{"compound": "orthorhombic IrIn2O6", "space_group": "#58", "system": "(001) surface plane, 13.1 Å slab", "method": "DFT-LDA", "work function [eV]": 5.13}
{"compound": "tetragonal ScNiCu", "space_group": "#107", "system": "(110) surface plane, 4.5 Å slab", "method": "hybrid DFT (HSE06)", "work function [eV]": 3.09}
{"compound": "La2Rh2Bi", "system": "thin film exposing the (100) face, ≈8-Å-thick layer with the outermost La substituted by Nd, indices in the ordered crystal's lattice basis", "method": "DFT (PBEsol)", "work function [eV]": 3.04}
{"compound": "rhombohedral Ti2ZrMoC4", "space_group": "#160", "system": "(11-20) surface plane, 6.2 Å slab", "method": "DFT (PBEsol)", "work function [eV]": 3.64}
{"compound": "tetragonal Mg4Y5Zn", "space_group": "#123", "system": "(101) surface plane, 10.8 Å slab", "method": "DFT (r2SCAN)", "work function [eV]": 3.18}
{"compound": "HfSTe", "space_group": "P2/m", "system": "sheet, 4 layers", "method": "BEEF-vdW", "work function [eV]": 5.20}
{"compound": "tetragonal Zr4RhGa", "space_group": "#97", "system": "(100) surface plane, 9.9 Å slab", "method": "HSE12", "work function [eV]": 3.31}
{"compound": "monoclinic niobium diarsenide", "space_group": "#12", "system": "(100) surface plane, 12.2 Å slab", "method": "DFT-LDA", "work function [eV]": 4.96}